## GaInAs2 (Cmmm, No. 65)
DFT-HSE06 results
excess enthalpy over a mechanical mixture of P42/mnm InAs and P42/mnm GaAs: 13.60 meV atom⁻¹

## GaIn3As4 (Amm2, No. 38)
mBEEF results
remark: doubtful: it includes the strain energy of another functional's geometry
excess enthalpy over a mechanical mixture of P42/mnm InAs and P42/mnm GaAs: 20.26 meV atom⁻¹